Computed values

With r²SCAN on HSE06 geometries, we obtain for the complex formed by Hf replacing Si and Hf replacing Si (HfSi–HfSi) in quartz (O$_2$Si) (P3$_2$21) (charge +1, spin 1/2, about C1 symmetry, nucleus: Si with 4 O at 1.59 to 1.63 Å, 3.53 Å from the atom with the most spin) a net spin on the atom (in its Voronoi cell) of 0.000 electrons.

With DFT-HSE06, we obtain for oxygen interstitial close to the amorphous SiO$_2$/amorphous InGaZnO$_4$ interface (distance 5.1 Å into a-InGaZnO$_4$ from interface 1, bonding: 1 O (q = +2), 1 Ga + 1 In + 1 Zn (q = 0)) (remark: one site in one model; shallow levels aren't counted; includes a wider rearrangement of the stack; the defect moves or rebonds away from this site; its depth differs with its charge) a stable charge with the Fermi level at the VBM of amorphous InGaZnO4 of 2 e and a stable charge with the Fermi level at the CBM of amorphous InGaZnO4 of 0.00 e.

Calculations on a Ga atom (bonded to 4 O; 2.81 Å from the defect) at an O vacancy with one H 4.1 Å away (charge -1; as H on metal; the missing O was bonded to 2 Ga and 1 Zn; the metals nearest to the vacant site are In at 2.0 Å, In at 2.1 Å, In at 2.4 Å, Ga at 2.8 Å and Ga at 3.5 Å) in amorphous form of InGaZnO$_4$ with HSE06 on r²SCAN geometries (remark: such values missed their lab check; a learned potential made the glass; it may ionize in a larger cell; metals trap two of the electrons, and in HSE06 such forms are almost never as stable as charge +1) yield a quadrupole coupling C_Q of ⁷¹Ga of 24.4 MHz.

Calculations on Au replacing Al (AuAl) in ordered Sc$_{0.125}$Al$_{0.875}$N (Cm) (ordered alloy, Wyckoff position 2a, neighbors: 4 N, mean distance 1.91 Å, optimal growth conditions for incorporation on this site, element-referenced chemical potentials Au: 0 eV, Al: -2.23 eV) with r²SCAN with HSE06 band edges (remark: the host itself is unstable; the chemical potentials are unsure; an unsure finite-size correction; not checked against measurements) yield a formation energy with Fermi level at valence band top (charge +4) of 4.20 eV and a formation energy with Fermi level at valence band top (charge -4) of 21.80 eV.

With PBEsol ΔSCF on r²SCAN+rVV10 geometries, we obtain for an N atom (in C6H18N3Sn; bonded to 2 C and Sn; one of 3 alike) of the adsorbed product of the step Ge-H* + Sn(NMe2)4 → Ge-Sn(NMe2)3* + HNMe2 on Ge(100)-(2×1), with one H on each dimer atom (coverage 0.78 per nm²) (remark: its lab check passed, but had no case like this; the product may have lower forms) a core-level N 1s binding energy (from the vacuum level of the adsorbate-free surface, calibrated to one measured line) of 402.32 eV.

Calculations on K replacing Ru (KRu) in ruthenium silicide RuSi (Pm-3m) with DFT-r2SCAN (remark: not checked against measurements; may not be converged with the cell's size) yield a solution energy (against bulk K and bulk Ru) of 8.22 eV.

Calculations on the gas-phase ligand exchange MoO2(acac)2 + SiH2I2 → MoO2(acac)I + SiH2IOC(CH3)(CHC(CH3)(O)) (acac: acetylacetonate) with PW6B95-D3(BJ)//ωB97X-D3(BJ) (remark: not checked against measurements; a far lower saddle may exist) yield an activation enthalpy at 298 K (from separated reactants, singlet path) of 19.6 kJ/mol.

Calculations on a normal Si-Si bond with an extra H atom near the interface of SiO$_2$ on the (001) face of relaxed Si$_{0.5}$Ge$_{0.5}$ (located in Si$_{0.5}$Ge$_{0.5}$, interface 2 at a distance of 0.7 Å) with DFT-r2SCAN (remark: one site in one model; not checked against measurements) yield a binding energy (positive if bound) relative to a free H atom (charge 0 before and after) of 1.34 eV, a binding energy (positive if bound) relative to a free H atom (Fermi level at the VBM of Si0.5Ge0.5) of 1.64 eV and a binding energy (positive if bound) relative to a free H atom (Fermi level at mid-gap of Si0.5Ge0.5) of 1.34 eV.

Calculations on F replacing O (FO) in N$_2$OSi$_2$ (Cmc2$_1$) (μ$_{tot}$(q = 0) = 1 μB, μ$_{tot}$(q = -1) = 0 μB, q = -1 in a metastable atomic configuration) with DFT-HSE06 (remark: one charge is never the lowest (negative U); such values missed their lab check) yield an emission width at 0 K (hole capture at charge -1) of 0.64 eV.

With DFT-HSE06, we obtain for an oxygen–zirconium divacancy (VO–VZr) in ordered Hf$_{0.5}$Zr$_{0.5}$O$_2$ (Pc) (O site, 1 Hf + 2 Zr neighbours at a mean 2.11 Å, net moment 0 μB at charge 0 and 1 μB at charge -1) (remark: one charge is never the lowest (negative U); such values missed their lab check) an effective phonon energy (charge 0, along the 0/-1 configuration coordinate) of 75 meV, a relaxation energy (charge -1, from the geometry of charge 0) of 3.81 eV, a Huang Rhys factor (charge -1, from the geometry of charge 0) of 110 and an effective phonon energy (charge -1, along the 0/-1 configuration coordinate) of 34 meV.

Calculations on a single Pt adatom on single-layer MoS$_2$ with its in-plane lattice constant expanded by 1.5% in both directions with r²SCAN+rVV10 yield a distance to the nearest S atom (at the easiest hop's saddle) of 2.24 Å, a height above the clean surface's outermost atom (at the easiest hop's saddle) of 1.38 Å, a Bader charge (at the easiest hop's saddle) of 0.12 e and a magnitude of its Hirshfeld spin moment (at the easiest hop's saddle) of 0.00 μB.

Calculations on polar orthorhombic (Pca21) HfO2 with Sc on 12.5% of the cation sites and Mo on 6.25% of the cation sites (stress-free, one quasi-random Hf26Sc4Mo2O64 cell, uniform polarization reversal through the tetragonal structure) with r²SCAN+rVV10 (remark: the tetragonal structure is distorted) yield a volume per cation site (at the transition state) of 33.31 Å³ and a calculated band gap (at the transition state) of 2.31 eV.

Calculations on a MgBr$_2$ layer stacked antiparallel on ZrSe$_2$ in the stacking midway between AbC AcB and AbC BaC (site letters run upward, cations lowercase and anions uppercase, layers constrained to equal in-plane lattice constants) with optB86b-vdW (remark: not checked against measurements) yield an electrostatic potential step (vacuum above minus below) of 122.3 mV.

Calculations on aqueous [Pb(SO4)2(H2O)4]²⁻ (octahedral, singlet, ligand bound by 2 sulfuryl O; ligand, in any protonation state: sulfate) with B3LYP-D4/C-PCM with 12 explicit outer waters yield a mean bond length from Pb to the ligand's sulfuryl O of 2.506 Å, a mean bond length from Pb to water of 2.716 Å, a number of hydrogen bonds donated to the outer waters of 4 and a number of hydrogen bonds accepted from the outer waters of 12.

With r²SCAN ΔSCF on r²SCAN+rVV10 geometries, we obtain for a Ni atom (bonded to 3 C, and to 4 Mo of the surface) of intact adsorbed NiCp2 on clean Mo(110) (adsorbed at an areal density of 0.89/nm²) (remark: its lab check passed, but had no case like this; partly dissociated, with a bond stretched by over 18%; its calibration, in a metal, may not carry over; at best metastable, as a reacted form is lower; less sure for a transition metal in a compound) a core-level Ni 2p3/2 binding energy (from the Fermi level, calibrated to one measured line) of 852.76 eV.

Calculations on Ce replacing Ga (CeGa) in β-Ga$_2$O$_3$ (octahedral Ga site, +1 charge state, free-carrier scattering neglected, defect concentration 1×10²⁰ cm⁻³) with HSE06 (partly with r²SCAN force constants) + T-matrix and Boltzmann transport (remark: the same calculation in r2SCAN missed its lab check on dopants that give free carriers) yield a mean phonon-defect scattering rate from the mass change alone (1.5 THz) of 0.56 ns⁻¹, a mean phonon-defect scattering rate from the mass change alone (2 THz) of 2.7 ns⁻¹, a mean phonon-defect scattering rate from the mass change alone (3 THz) of 34 ns⁻¹, a mean phonon-defect scattering rate from the mass change alone (4 THz) of 43 ns⁻¹ and a mean phonon-defect scattering rate from the mass change alone (6 THz) of 20 ns⁻¹.

With DFT-HSE06, we obtain for a •As≡Ga2Al dangling bond with an added F, near the Al$_2$O$_3$/GaAs(001) interface with As termination (1.0 Å inside GaAs from interface 2, where its bottom As-terminated (001) surface meets Al$_2$O$_3$) (remark: one site in one model; a lower structure may be missing; the passivant also bonds to other atoms; the passivant doesn't stay bonded at the defect; includes a wider rearrangement of the stack; the defect moves or rebonds away from this site; this method missed its lab check) a transition level above valence band of GaAs (0/-1) of 0.02 eV.

Calculations on the complex formed by C replacing O and F replacing O (CO–FO) in ferroelectric orthorhombic HfO$_2$ (charge 0, spin 1/2, on the O site with 3 Hf at a mean 2.10 Å and the O site with 4 Hf at a mean 2.18 Å, about C1 symmetry, nucleus: O with 3 Hf at 2.01 to 2.17 Å, 2.82 Å from the atom with the most spin) with DFT-HSE06 (remark: this charge is never the stable one; the electron may be partly the host's own) yield a principal ¹⁷O hyperfine value (smallest in size) of -4.76 MHz, a principal ¹⁷O hyperfine value (middle in size) of -4.89 MHz, a principal ¹⁷O hyperfine value (largest in size) of -13.9 MHz and a core-polarization part of the isotropic ¹⁷O hyperfine coupling of 2.28 MHz.

Calculations on an aluminum–oxygen divacancy (VAl–VO) in rhombohedral perovskite AlLaO$_3$ (charge state -3) with DFT-r2SCAN (remark: such values missed their lab check) yield an initial-state O 1s binding-energy shift from the perfect crystal (mean over 4 atoms 2.2 Å from the defect's centre) of -0.97 eV, an initial-state O 1s binding-energy shift from the perfect crystal (one atom 3.0 Å from the defect's centre) of -0.95 eV, an initial-state O 1s binding-energy shift from the perfect crystal (mean over 2 atoms 3.4 Å from the defect's centre) of -0.18 eV and an initial-state O 1s binding-energy shift from the perfect crystal (mean over 2 atoms 3.5 Å from the defect's centre) of -0.11 eV.

With r²SCAN+rVV10, we obtain for a shorted metal-ferroelectric-metal structure of Pca2_1 Hf$_{0.5}$Zr$_{0.5}$O$_2$(001) with O-terminated RuO$_2$(100) as top and bottom electrodes (8 cation planes thick, ordered alloy, rutile RuO2 strained to fit the film, abrupt single-domain model, polarization counted from cubic fluorite, with 1/2 H added for each outermost cation at its top interface, polarized away from the top interface, at the interface that the polarization points toward) (remark: not checked against measurements; the film reconstructed here) an areal density of contacts from the film's Zr to the electrode's O of 6.3 per nm², a shortest length of contacts from the film's Zr to the electrode's O of 2.03 Å, a mean length of contacts from the film's Zr to the electrode's O of 2.18 Å, an areal density of contacts from the film's Hf to the electrode's Ru of 7.6 per nm², a shortest length of contacts from the film's Hf to the electrode's Ru of 2.67 Å and a mean length of contacts from the film's Hf to the electrode's Ru of 3.32 Å.

Calculations on an O atom (bonded to 1 In and 2 Ga at 1.81 to 2.21 Å) in amorphous oxide of In and Ga in the atomic ratio 1:1 (no defects, quench #8) with LAK on r²SCAN geometries (remark: such values missed their lab check; a learned potential made the glass) yield a quadrupole coupling C_Q of ¹⁷O of 5.46 MHz.

With r²SCAN-D4/SMD//B3LYP-D4 with no outer waters, we obtain for the aqueous equilibrium [Ge(H2O)4]²⁺ + C6H4O2²⁻ ⇌ [Ge(C6H4O2)(H2O)] + 3 H2O (ligand, in any protonation state: catecholate) (remark: the same calculation in ωB97M-V/SMD missed its lab check; the method's mean absolute error on like measurements is 10.1 log units) a log10 of the binding constant at 25 °C of 51.2.

Calculations on Sb replacing N (SbN) in wurtzite AlN (charge +3, spin 3/2, about C3v symmetry, nucleus: Al with 4 N at 1.84 to 1.96 Å and 1 Al at 2.55 Å, 4.62 Å from the atom with the most spin, mean of 3 alike) with r²SCAN on HSE06 geometries (remark: the ground state is unsure) yield a quadrupole coupling eQVzz/h of ²⁷Al of -10.0 MHz and a net spin on the atom (in its Voronoi cell) of 0.012 electrons.

Calculations on the reaction MoOBr2* → MoOBr* + Br* on Si-terminated Mo5Si3(110) with r²SCAN+rVV10//rev-vdW-DF2 (remark: this method puts whole depositions too far uphill) yield a reaction energy (each species adsorbed separately) of -0.07 eV.

Calculations on the saddle-point configuration for an inward P hop at the (Ni,Si)-terminated NiSi(111) surface (cell axes b < a < c, 1.3 P per nm², between the most stable adsorption site and the most stable site within the top 2.15 Å) with rev-vdW-DF2 (remark: the saddle leads to a state with a displaced host atom) yield a height of P above the clean surface's top atoms of -1.66 Å, a distance from P to the nearest Si of 2.25 Å, a distance from P to the nearest Ni of 2.28 Å and a Bader charge of P of -0.95 e.

Calculations on acidic Hf–N hydrolysis of HfF$_3$-NHHf(OH)$_3$ (oxidized Hf nitride surface cluster) with H$_3$O⁺(aq) (1 M etchant, +3 explicit H2O, hydrolytic cleavage) with ωB97M-V/SMD//B3LYP-D4 (remark: this method missed its lab check; includes the metal's uptake of water; the metal may hold too few waters; forms with a further bridge, which can be much lower, were left out) yield an electronic energy of the reactant complex relative to the separated reactants of -302.9 kJ/mol, an electronic energy of the transition state relative to the separated reactants (Hf-N breaks) of -224.6 kJ/mol and an electronic energy of the product complex relative to the separated reactants of -338.5 kJ/mol.

Calculations on the reaction H2O* → OH* + H* on Ru(10-15) precovered with 1.2 dmpd per nm² (1.69 nm² cell, dmpd: 2,4-dimethylpentadienyl) with harmonic transition-state theory on RPBE//rev-vdW-DF2 (remark: any barrier to entering the layer is left out) yield a log10 of the reaction probability per collision from the gas (300 °C, if the layer doesn't block it) of -4.9.

With DFT-r2SCAN, we obtain for an O atom (neighbours Ga at 1.78 Å (which has 4 O), In at 2.04 Å (5 O), In at 2.13 Å (5 O)) in a-InGaZnO (In:Ga:Zn = 1:3:2) (no defects, quench #8) (remark: not checked against measurements; a learned potential made the glass) an initial-state O 1s binding-energy shift (relative to its element's mean in the defect-free film) of -0.54 eV.

Calculations on an extra Pt atom in organosilicate glass (SiCOH) with CH2 as a quarter of its bridges (charge +1, Fermi level at mid-gap, mean over cells' lowest sites) with r²SCAN+rVV10 on r²SCAN geometries (remark: not checked against measurements; the glass is a bond-switching model) yield a solution energy (against bulk Pt) of 4.26 eV and a solution energy (against a free Pt atom) of -1.85 eV.

With DFT-r2SCAN, we obtain for Ni replacing In (NiIn) in cubic InP (F-43m) (charge state -1, 2 unpaired electrons) a displacement of Ni from the lattice site of 0.09 Å.

With RPBE//r²SCAN+rVV10, we obtain for the etch step (*Si)3Si(OH) + HF(g) + HF(g) → (*Si)2SiF(OH) + *SiH + HF(g) (HF breaking the Si-Si back bond, with a second HF as the proton's relay) on OH-functionalized silicon (111) with a single Si-OH bond at each outermost atom (1.15 nm² supercell) (remark: not checked against measurements) a co-adsorption energy of both molecules before reaction (negative if bound) of -0.83 eV, a reaction energy (from the separated reactants to the separated products) of 0.04 eV, a reaction energy (from the separated reactants to the separated products, at the best site found) of -0.11 eV and a reaction energy (from the separated reactants to the adsorbed products, before desorption) of -0.16 eV.

Calculations on an extra Ag atom in borosilicate glass with four B to 15 Si (charge +1, mean over cells' lowest sites) with DFT-r2SCAN (remark: this method missed its lab check; the glass is a bond-switching model) yield a distance from Ag to its nearest atom of 2.45 Å.